Computed values

According to DFT-HSE06, Ag3Zn3Ga2 (space group C2/m) has a density of states within about 0.2 eV of the Fermi level of 0.233 states/eV per atom. At the r2SCAN+D3(BJ)-ATM level, the V5Al (100) surface (space group Cmmm) (d_slab = 8.6 Å) shows a density of states within about 0.2 eV of the Fermi level of 1.167 states/eV per atom.